Compound & Space group & System & Functional & Remark & Result \\
\hline
La$_4$NiPt$_5$Mn$_2$Si$_8$ & Fmm2 & - & PBEsol+DMFT & - & largest lasting moment of a d shell in the paramagnet 3.000 μB; largest instantaneous moment of a d shell 3.288 μB \\
Hf$_{12}$CoPt$_3$ & Fm$\bar{3}$ & - & DFT-r2SCAN & - & calculated band gap 0.00 eV \\
Ag4Al7 & C2/m & (100) surface, 9.1 Å film & vdW-DF3-opt1 & doubtful: it includes the strain energy of another functional's geometry & surface energy 1.05 J/m2 \\
SrHfO$_3$ & Cmcm & point defect Ce$_{\mathrm{Sr}}$ (4-fold site), 1-in-8 replacement & DFT-HSE06 & - & calculated gap between filled and empty levels 0.000 eV \\
L21 VNi$_2$Al(1 1 0) & - & d$_{slab}$ = 10.1 Å & mBEEF & - & density of states within about 0.2 eV of the Fermi level 0.831 states/eV per atom \\
BaCuTe$_2$ & P4/nmm & - & DFT-HSE06 & - & density of states within about 0.4 eV of the Fermi level 0.214 states/eV per atom \\
Rb$_2$KTa$_2$NbO$_9$ & P3m1 & - & DFT-PBEsol & - & elastic Debye temperature 347.3 K \\
Sc2Cu2Sn & Cmmm & (110) surface, 7.9 Å film & HISS & - & calculated band gap 0.00 eV \\
HfSnZnN & Cmcm & - & DFT-r2SCAN & - & bulk modulus 49 GPa \\
TaCo2Al & Fm-3m & Sn substituting for Ta, 1 in 8 & PET-OMat-S (machine-learned potential) & - & substitution energy 1.03 eV \\
Ta2W & C2/m & - & DFT-PBEsol & - & density of states within about 0.4 eV of the Fermi level 0.915 states/eV per atom \\
La$_2$PdGa$_{10}$ & - & (101)-oriented slab, thickness: approx. 13 Å, indexing: ordered cell, substitution: Ge for outermost Ga & DFT-PBEsol & - & density of states within about 0.2 eV of the Fermi level 0.329 states/eV per atom \\